## MgCd2Cl6 (space group P-31m), sheet, 2 layers
revPBE+D3(BJ) results
E$_{vac}$ − E$_{CBM}$: 3.81 eV

## monoclinic NiCu$_{2}$ (space group C2/m, monoclinic), (100) slab, slab thickness = 11.4 Å
SevenNet-l3i5 (machine-learned potential) results
surface energy γ: 2.00 J/m²

## orthorhombic Ni$_{2}$CuAl$_{3}$ (space group Cmmm, orthorhombic), neutral point defect $\mathrm{V_{Cu}}$, vs. pure elements, 24 atoms/cell
DFT (PBE) results
remark: doubtful: it includes the strain energy of another functional's geometry
defect formation energy: 0.19 eV

## CsRbK2Nb4O12 (space group I4/mmm)
r2SCAN meta-GGA results
remark: doubtful: the cell and its end members may not have kept one structure
RbKNb$_{2}$O$_{6}$–CsKNb$_{2}$O$_{6}$ mixing energy (P4/mmm endmembers as reference): 0.974 meV per atom

## Ta2O5 (space group Pmmn), N substituting for O (site 3 of 3), 10% N
DFT-LDA results
remark: doubtful
total spin magnetic moment of the cell: 0.143 μ_B
maximum local spin moment: 0.040 μ_B

## cerussite (lead carbonate) (space group Pnma, orthorhombic), (010) slab, slab thickness = 5.2 Å
DFT (PBEsol) results
computed minimum direct energy gap: 3.844 eV
measured: bulk PbCO3 (Pnma): band gap 4.4 eV

## orthorhombic Ti$_{2}$NbMoAl$_{12}$ (space group Pmmm, orthorhombic), neutral point defect $\mathrm{V_{Al}}$ (site 3 of 6), vs. pure elements, 32 atoms/cell
DFT (PBEsol) results
defect formation energy: 2.36 eV

## orthorhombic Ge$_{2}$Si (space group Imma, orthorhombic), (100) slab, H-terminated 7.9 Å slab
DFT-LDA results
remark: doubtful: it includes the strain energy of another functional's geometry
surface formation energy with respect to the bulk and H$_{2}$ molecules: 0.108 J/m²

## trigonal HfSSe (space group P3m1, trigonal), ultrathin sheet, 3L
DFT-LDA results
remark: doubtful
VBM depth below vacuum: 5.84 eV

## CdAl2Te4 (space group I41/amd), Ag substituting for Cd, 1 in 4
MACE-MPA-0 (machine-learned potential) results
ΔE$_{sub}$: 0.60 eV

## monoclinic ordered Cs$_{1.5}$K$_{0.5}$PbO$_{3}$ (space group Pm, monoclinic)
SevenNet-0 (machine-learned potential) results
ΔE$_{f}$: -1.24 eV atom⁻¹

## WZ aluminum arsenide, (10-10) slab, slab thickness = 14.0 Å
PET-MAD-S 1.6 (machine-learned potential) results
surface energy γ: 0.75 J/m²

## GaAl3As3Bi (space group R3m), (11-20) surface, 10.3 Å film
DFT (PBEsol) results
surface energy γ: 0.58 J/m²

## 4H-silicon carbide, point defect $\mathrm{Al_{Si}}$ (site 2 of 2), 1 out of 16
DFT (PBEsol) results
a-axis lattice constant: 3.091 angstrom
c-axis length: 10.16 angstrom
average distance from the impurity site to the 4 nearest atoms: 1.979 angstrom
atomic volume change ΔΩ/Ω$_{0}$: 1.008 %

## monoclinic ordered W$_{0.5}$Mo$_{0.5}$Te$_{1.25}$S$_{0.25}$Se$_{0.5}$ (space group Cm, monoclinic), point defect $\mathrm{Sb_{Te}}$ (site 4 of 5), 1 out of 10
r2SCAN meta-GGA results
remark: doubtful: it includes the strain energy of another functional's geometry
ΔE$_{sub}$: 1.26 eV

## rhombohedral Cs$_{4}$PBr (space group R-3m, rhombohedral)
DFT (PBEsol) results
remark: doubtful: it includes the strain energy of another functional's geometry
ΔE$_{f}$: -0.75 eV atom⁻¹